First-principles data

Mg<sub>3</sub>Si<sub>4</sub>Y<sub>2</sub>Zr (No. 38)
functional: r2SCAN meta-GGA
shear modulus μ: 64 GPa
Young's modulus E: 153 GPa

Cs<sub>2</sub>Se<sub>2</sub> (No. 55)
functional: r2SCAN+rVV10
mass density: 4.75 g/cm3
decomposition energy ΔE<sub>d</sub> (compound minus competing phases): -47 meV/atom
atomization energy per atom: 2.92 eV/atom

BaBiSnTe<sub>5</sub>Tl (No. 36)
functional: r2SCAN+rVV10
bulk modulus B<sub>0</sub>: 27 GPa

MgNiTeO6 (P-31c)
functional: r2SCAN+U
calculated electronic band gap: 1.81 eV

beta-rhenium(IV) oxide, no spin
functional: r2SCAN meta-GGA
mass density: 11.66 g/cm3
atomization energy per atom: 6.04 eV/atom
total DOS at the Fermi energy: 0.286 per eV per atom
measured: ReO2 (orthorhombic, Pbcn): density = 11.4 g/cm³ (298 K)

CsI<sub>6</sub>Nb (No. 15), gap: HSE06, wavelength: 589, thickness: 500
functional: r2SCAN+rVV10 with independent particles and HSE06's gap, where absorption reaches 1 per μm
optical absorption edge taken at α = 1 μm⁻¹: 1.25 eV

LaPtSb (No. 194)
functional: DFT (PBE)
total magnetic moment per atom: 0.00 μB per atom

Au<sub>2</sub>Cu<sub>3</sub>Ni<sub>2</sub>O<sub>8</sub> (No. 2)
functional: r2SCAN+U
mass density: 7.03 g/cm3
decomposition energy ΔE<sub>d</sub> (compound minus competing phases): 76 meV/atom

MgB2C2 (Cmce)
functional: r2SCAN meta-GGA
atomic volume: 9.5 Å3/atom

Fe<sub>3</sub>Zn (No. 221)
functional: r2SCAN meta-GGA
largest site-resolved magnetic moment: 2.74 μ_B
magnetic polarization J: 1.88 T
absolute DOS spin polarization at E<sub>F</sub>: 75 %
energy advantage of parallel spin alignment over the best alternative arrangement: 135 meV per magnetic atom

O<sub>6</sub>PSr<sub>2</sub>Y (No. 225)
functional: r2SCAN meta-GGA
atomic volume: 12.1 Å3/atom

LiSbSr (No. 216)
functional: r2SCAN meta-GGA
total magnetic moment per atom: 0.00 μB per atom

CrF<sub>7</sub>Ru (No. 2)
functional: r2SCAN+U
total magnetic moment per atom: 0.00 μB per atom

AgI<sub>2</sub>KO<sub>6</sub> (No. 2)
functional: r2SCAN meta-GGA
atomic volume: 20.9 Å3/atom

gunningite (ZnSO<sub>4</sub>·H<sub>2</sub>O)
functional: r2SCAN meta-GGA
mass density: 3.36 g/cm3
decomposition energy ΔE<sub>d</sub> (compound minus competing phases): -27 meV/atom
atomization energy per atom: 4.02 eV/atom
measured: density = 3.28 g/cm³ (288 K)

AsBaCu (No. 187)
functional: r2SCAN meta-GGA
mass density: 6.08 g/cm3
decomposition energy ΔE<sub>d</sub> (compound minus competing phases): -37 meV/atom
atomization energy per atom: 3.84 eV/atom
total DOS at the Fermi energy: 0.056 per eV per atom

AgInTe2 (P-3m1)
functional: r2SCAN meta-GGA
mass density: 7.17 g/cm3
decomposition energy ΔE<sub>d</sub> (compound minus competing phases): 155 meV/atom
atomization energy per atom: 2.67 eV/atom
total DOS at the Fermi energy: 0.32 per eV per atom
measured: AgInTe2 (I-42d): cohesive energy = 2.68 eV per atom (mass spectrometry); AgInTe2 (chalcopyrite, I-42d): density = 6.12 g/cm³ (X-ray)

tripotassium tetrathiovanadate (K<sub>3</sub>VS<sub>4</sub>) (No. 36)
functional: DFT (PBE)
calculated minimum direct band gap: 1.55 eV

GaNiRhZn (No. 119)
functional: r2SCAN meta-GGA
atomic volume: 12.7 Å3/atom

Rb2NaAsF6 (Fm-3m)
functional: HSE06 hybrid DFT
calculated minimum direct band gap: 6.09 eV

ordered InBr<sub>0.5</sub>Cl<sub>0.5</sub> (No. 38)
functional: HSE06 hybrid DFT
calculated minimum direct band gap: 1.70 eV

calcium titanosilicate (CaTiSiO<sub>5</sub>) (No. 15)
functional: r2SCAN+U
formation energy per atom: -3.37 eV/atom
measured: CaTiSiO5 (sphene): formation enthalpy = -2598.7 kJ/mol (298 K)

B<sub>2</sub>O<sub>6</sub>TaTl (No. 31)
functional: DD-r2SCANH with spin-orbit coupling
offset of the lowest direct gap above the band gap computed with DD-r²SCANH: 0.00 eV

La3V4O12 (Pmm2)
functional: DFT (PBE)
total magnetic moment per atom: 0.01 μB per atom

MnGeTe3 (Cc)
functional: r2SCAN meta-GGA
largest site-resolved magnetic moment: 4.29 μ_B
magnetic polarization J: 0.00 T
energy advantage of parallel spin alignment over the best alternative arrangement: -41 meV per magnetic atom

NiInF6 (P-1)
functional: r2SCAN+U
remark: the magnetic order is undecided
magnetic polarization J: 0.12 T
energy advantage of parallel spin alignment over the best alternative arrangement: 0.0 meV per magnetic atom

B<sub>9</sub>O (No. 12)
functional: r2SCAN meta-GGA
atomic volume: 7.4 Å3/atom

Eu2O2(CO3) (Cmcm)
functional: the free ion's multiplets
μ<sub>eff</sub> (free f ion, 300 K): 3.1 μ_B

In<sub>2</sub>Mg<sub>2</sub>S<sub>5</sub> (No. 164)
functional: r2SCAN+rVV10
total magnetic moment per atom: 0.00 μB per atom

BiPr<sub>3</sub>Te<sub>3</sub> (No. 161)
functional: DFT (PBE)
remark: 4f levels left out
calculated minimum direct band gap: 0.42 eV

FLi<sub>2</sub>MoO<sub>2</sub> (No. 36)
functional: r2SCAN+U
atomic volume: 9.7 Å3/atom

Ni<sub>5</sub>Rb<sub>2</sub>Se<sub>5</sub> (No. 87)
functional: r2SCAN meta-GGA
calculated electronic band gap: 0.00 eV